Simulation summary

According to harmonic transition-state theory on r2SCAN+rVV10//rev-vdW-DF2, the reaction Rh(CH2CHCHCH2)(Cp)* → Rh(Cp)* + CH2CHCHCH2* on Rh(111) precovered with 5.7 NH per nm² (surface cell area 1.57 nm²) (remark: the same calculation in rev-vdW-DF2 missed its lab check on clean surfaces' barriers; an adsorbate's ring lies on the surface, and has nearly left its metal; an adsorbed state may be short-lived; the barrier may be too high, as the path starts above the reactants' lowest state; the saddle has no imaginary mode on a rigid slab; DFT didn't follow the whole path; the slab's lower magnetic state isn't used; may be too fast, as any rise to the separated fragments isn't counted) has a decadic logarithm of the forward rate coefficient in s⁻¹ at 200 °C of 2.6, a decadic logarithm of the forward rate coefficient in s⁻¹ at 300 °C of 4.4 and a decadic logarithm of the forward rate coefficient in s⁻¹ at 400 °C of 5.7.

At the harmonic transition-state theory on optB88-vdW//rev-vdW-DF2 level, the reaction Ru(cymene)(chd)* → Ru(chd)* + cymene* on Ru(0001) precovered with 3.8 NH per nm² (1.59 nm² cell, chd: 1,3-cyclohexadiene, cymene: p-cymene) (remark: the same calculation in rev-vdW-DF2 missed its lab check on clean surfaces' barriers; DFT didn't follow the whole path; the saddle is mainly another motion than the bond's breaking; may be too fast, as any rise to the separated fragments isn't counted) shows a decadic logarithm of the forward rate coefficient in s⁻¹ at 200 °C of 0.6, a decadic logarithm of the forward rate coefficient in s⁻¹ at 300 °C of 2.7 and a decadic logarithm of the forward rate coefficient in s⁻¹ at 400 °C of 4.1.

According to harmonic transition-state theory on rev-vdW-DF2, the surface step CCCH2O* + O* → CCCHO* + OH* on the (100) face of iridium (remark: this method missed its lab check on barriers) has a lg(kf/s⁻¹) at 200 °C, site-normalised, unit coverages of 1.2, a lg(kf/s⁻¹) at 300 °C, site-normalised, unit coverages of 3.3, a lg(kf/s⁻¹) at 400 °C, site-normalised, unit coverages of 4.7 and a log10 of the site-normalized backward rate constant in s⁻¹ at unit coverages, 300 °C of -0.1.

According to harmonic transition-state theory on r2SCAN+rVV10//rev-vdW-DF2, the reaction Mo((CH3)3CN)2Cl2* → Mo(CH3C(CH2)(CH3)N)((CH3)3CN)Cl2* + H* on Mo(110) precovered with 11.4 O per nm² (1.75 nm² cell) (remark: the same calculation in rev-vdW-DF2 missed its lab check on clean surfaces' barriers; the layer rearranges into a higher form than its reference, and a lower one may exist; it may split as it lands; the layer has a lower arrangement that the search missed; the barrier may be too high, as the path starts above the reactants' lowest state; may be too fast, as any rise to the separated fragments isn't counted) has a decadic logarithm of the forward rate coefficient in s⁻¹ at 200 °C of -3.2, a decadic logarithm of the forward rate coefficient in s⁻¹ at 300 °C of -0.3 and a decadic logarithm of the forward rate coefficient in s⁻¹ at 400 °C of 1.8.